DFT results

free-standing Hf0.5Zr0.5O2 slab (parent phase: monoclinic P21/c, orientation: (010), cation layers: 6), ordering: alternating Hf/Zr planes, surface substitution: O → 2 Cl, substitutions per face per cell: 1, cell area: 27 Å² by r2SCAN+rVV10 (remark: the same calculation in HSE06 missed its lab check; the k-mesh can miss a band edge) -> ionization energy (IE) from the bulk VBM to the higher of the two faces' vacuum levels 8.56 eV, ionization energy from the bulk VBM at the surface with the lower vacuum level 8.16 eV
Al(CH3)3* + RhCl3* → Al(CH3)3Cl* + RhCl2* on Rh(111) by rev-vdW-DF2 (remark: this method puts whole depositions too far uphill; a pose with a barely broken bond is lower) -> reaction energy at infinite separation of the adsorbed species 1.01 eV
C [Fd-3m], carbon–hydrogen complex (C_i–H_i), minimum-energy configuration at every charge state by HSE06 -> (+1/0) CTL above the VBM 1.07 eV, pressure coefficient of the (+1/0) transition level relative to the valence band maximum 1 meV/GPa, pressure coefficient of the (+1/0) transition level relative to the conduction band, as depth below the CBM 4 meV/GPa
monoclinic HfO2 [P21/c], tungsten at the hafnium position (WHf), charge 0, spin 1, about C1 symmetry, nucleus: O with 1 W at 2.02 Å and 2 Hf at 2.06 to 2.15 Å, 2.02 Å from the atom with the most spin by r2SCAN on HSE06 geometries (remark: in a test radical the isotropic part was over 25% off the all-electron value) -> isotropic hyperfine parameter a for ¹⁷O -3.86 MHz, ¹⁷O anisotropic HFCC A_aniso (A∥ = A_iso + 2A_aniso) -2.08 MHz
4H-SiC [P63mc], Mg on Si's site, 4H polytype, charge -1, spin 1/2, on the quasi-cubic site of Si, about Cs symmetry by HSE06 -> total net spin on carbon atoms 0.93 electrons, total net spin on magnesium atoms 0.05 electrons, total net spin on silicon atoms 0.02 electrons
Ti(N(CH3)2)2Cp adsorbed on Si-terminated C54-TiSi2(111) by RPBE//rev-vdW-DF2 (remark: the same calculation in rev-vdW-DF2 missed its lab check) -> E_f (vs. Ti(s), CH4(g), NH3(g), H2(g)) 9.93 eV
reaction Al(CH3)3* → Al(CH3)2* + CH3* on Al/Ni-terminated NiAl(110) precovered with 1.2 iPr-amd per nm², 1.64 nm² cell, iPr-amd: N,N'-diisopropylacetamidinate by harmonic transition-state theory on RPBE//rev-vdW-DF2 (remark: the saddle has no imaginary mode on a rigid slab; may be too fast, as any rise to the separated fragments isn't counted; the reactant is unbound in this method, so this means little) -> log₁₀ of the forward rate constant k_f (s⁻¹) at 200 °C 9.4, log₁₀ of the forward rate constant k_f (s⁻¹) at 300 °C 10.0, log₁₀ of the forward rate constant k_f (s⁻¹) at 400 °C 10.5
decomposition of surface-bound MoOF4 to surface-bound MoF4 and O on Mo(110) already carrying 8.0 O adatoms per nm², in-plane cell area 1.12 nm² by rev-vdW-DF2 (remark: the layer rearranges into a higher form than its reference, and a lower one may exist) -> d_TS(Mo-O), breaking bond 2.48 Å, ν_imag of the transition state (magnitude, slab frozen) 61 1/cm, q_ads(TS), net Bader charge -2.01 e, ZPVE correction to the forward barrier height -0.01 eV
substitutional N on the O site in amorphous In-Zn-O (In:Zn = 1:3), O site, d(O–Zn) = 1.99, 2.02 Å and d(O–In) = 2.13, 2.30 Å in the pristine structure by HSE06 (remark: a learned potential made the glass; not checked against measurements, and a related check on crystals missed; a single hole may be bound too weakly; one site in one model) -> effective electron correlation energy (U) -0.04 eV
isolated C⁰–Zr⁰ atom pair, lowest state found, positive when the dipole vector (− to +) points toward Zr by scalar-relativistic r2SCAN -> electric dipole moment μ(r = 0.4 Å) 0.16 D, electric dipole moment μ(r = 0.45 Å) 0.39 D, electric dipole moment μ(r = 0.5 Å) 0.61 D, electric dipole moment μ(r = 0.6 Å) 1.25 D, electric dipole moment μ(r = 0.7 Å) -0.60 D, electric dipole moment μ(r = 0.8 Å) 0.06 D
atomic Ru bound to the nitrogen-modified Ru(0001) surface (5.9 N adatoms per nm²), in-plane cell area 1.02 nm² by rev-vdW-DF2 (remark: this method missed its lab check on clean surfaces) -> E_f vs. bulk Ru 1.67 eV, weakening of adsorption relative to the clean surface (positive if weaker) 0.34 eV
Mo((CH3)3CN)(N(CH3)2) adsorbed on Si-terminated tetragonal MoSi2(112) by r2SCAN+rVV10//rev-vdW-DF2 (remark: the same calculation in rev-vdW-DF2 missed its lab check) -> E_f (vs. Mo(s), CH4(g), NH3(g), H2(g)) 2.99 eV
Ruddlesden-Popper Sr4Ti3O10, (001) film clamped to the lattice of SrRuO3, space group Cmc21 by PBEsol (remark: not checked against measurements; its symmetry isn't settled; a negative frequency is imaginary) -> lowest zone-center optical phonon frequency of the 34-atom cell without LO-TO splitting -3 1/cm, frequency of the highest zone-center optical mode (34 atoms per cell, no LO/TO splitting) 811 1/cm
gas-phase reaction Hf(CH3O)3Cp + cyclo[NHSiH2NHSiH2] → Hf(cyclo[NSiH2NHSiH2])(CH3O)3 + CpH, second reactant: a molecular model of a silazane ring of two Si; surface modeled: silicon nitride by PW6B95-D3(BJ)//ωB97X-D3(BJ) (remark: not checked against measurements; a structure keeps a stray imaginary mode) -> enthalpy of activation at 298 K (singlet pathway, from separated reactants) 99.8 kJ/mol
ZrO2, tetragonal, S.G. P42/nmc, 6.25% of cation sites occupied by Ge, film constrained in plane to the (001) net of the polar phase, biaxially strained by -2%, own lowest-energy orientation, alloy modeled by one Zr30Ge2O64 SQS by LDA (remark: not checked against measurements) -> min(a_pc, b_pc, c_pc) 4.898 Å, intermediate axis length of the pseudocubic unit cell 5.070 Å, maximum pseudocubic lattice parameter 5.123 Å
rock-salt SnAs [Fm-3m] by r2SCAN with spin–orbit coupling + Boltzmann transport (remark: the same calculation in r2SCAN missed its lab check; the phonons aren't converged) -> resistivity due to electron-phonon scattering at 295 K 9.76 μΩ-cm, resistivity due to electron-phonon scattering at 373 K 12.5 μΩ-cm, resistivity due to electron-phonon scattering at 673 K 22.6 μΩ-cm
clean W(110) surface, tetrakis(dimethylamido)hafnium adsorbed on a full inhibitor layer of bis(dimethylamino)dimethylsilane (bound by SiMe2(NMe2)2 → SiC4H12N* + C2H6N*; 1.3 per nm²), A = 1.48 nm² per cell by r2SCAN+rVV10 -> nearest-neighbour distance from the molecule's C to inhibitor H 2.64 Å, elevation of the precursor's Hf above the highest non-hydrogen atom of the undisturbed layer 3.3 Å, net Bader charge on the adsorbed molecule 0.00 e
a-InGaZnO4 (cooling rate 270 K/ps), Zn atom (bonded to 4 O; 3.86 Å from the defect) at an O vacancy (charge 0; the missing O was bonded to 2 In and 1 Ga; nearest metals In at 1.0 Å, In at 2.2 Å, Ga at 2.9 Å, Ga at 3.4 Å and Zn at 3.7 Å) by r²SCAN (remark: not checked against measurements; a learned potential made the glass; the structure isn't a minimum in HSE06; with the core hole its sign may differ) -> Zn 1s BE shift (initial state only) vs. mean Zn BE of the defect-free film 0.39 eV, Zn 1s binding energy shift in the initial-state approximation, relative to the same atom without the defect 0.12 eV
amorphous 1:3:6 indium-gallium-zinc oxide, O atom (neighbours Ga at 1.92 Å (which has 4 O), Zn at 2.02 Å (4 O), Zn at 2.02 Å (4 O), Zn at 2.11 Å (4 O); 2.99 Å from the defect) at interstitial H (charge -1; as H on metal; nearest metals Zn at 1.6 Å, Zn at 1.7 Å, Ga at 2.3 Å, Zn at 2.9 Å and Zn at 3.0 Å) by r2SCAN ΔSCF (remark: not checked against measurements; a learned potential made the glass; usually not the lowest form at this charge; without the cell's charged background, about 0.2 eV higher per unit of positive charge) -> O 1s core-level binding energy shift relative to the O average in the defect-free film 0.25 eV
atomic I adsorbed on Mo/N-terminated β-Mo2N(001) by detailed balance with unit sticking on rev-vdW-DF2 (remark: this method missed its lab check on binding energies) -> log10(k_d/s⁻¹) for desorption at 200 °C -26.4, log10(k_d/s⁻¹) for desorption at 300 °C -19.4, log10(k_d/s⁻¹) for desorption at 400 °C -14.4
an isolated pair of neutral Be and K atoms, lowest electronic state found, the interaction energy over the bare nuclei's repulsion by scalar-relativistic r2SCAN (remark: not checked against measurements) -> screening function Φ(R = 0.3 Å) 0.229, screening function Φ(R = 0.35 Å) 0.187, screening function Φ(R = 0.4 Å) 0.154, screening function Φ(R = 0.45 Å) 0.128, screening function Φ(R = 0.5 Å) 0.109, screening function Φ(R = 0.6 Å) 0.0830
amorphous gallium-zinc oxide (1:5 Ga:Zn), Zn atom (bonded to 4 O; 3.15 Å from the defect) at interstitial H (charge +1; as a hydroxyl; nearest metals Zn at 2.3 Å, Zn at 2.4 Å, Zn at 2.5 Å, Zn at 2.7 Å and Zn at 2.7 Å) by LAK on r2SCAN geometries (remark: such values missed their lab check; a learned potential made the glass; includes a lasting rearrangement of the glass) -> ⁶⁷Zn quadrupolar coupling constant C_Q 15.7 MHz
otherwise hydrogen-covered silicon (001)-(2×1) surface with SB steps in the rebonded configuration, reaction NH3(g) → NH2* + H* (dissociative adsorption) at the two atoms of the upper terrace's last dimer (bare Si and bare Si), A = 4.73 nm² per surface cell by HSE06-D3(BJ)//r2SCAN+rVV10 with a ωB97M-V cluster correction (remark: not checked against measurements) -> E_ads before reaction (negative = bound) -1.32 eV, reaction energy from separated reactants to product -2.44 eV
the reaction cyclo[CCCHCHCH]* → CHCHCCCH* on Co/Si-terminated CoSi(100) by harmonic transition-state theory on RPBE//rev-vdW-DF2 (remark: the saddle has no imaginary mode on a rigid slab) -> log₁₀ of the forward rate constant k_f (s⁻¹) at 200 °C -0.3, log₁₀ of the forward rate constant k_f (s⁻¹) at 300 °C 2.1, log₁₀ of the forward rate constant k_f (s⁻¹) at 400 °C 3.8, log10 of the reverse rate coefficient in s⁻¹ at 300 °C 1.8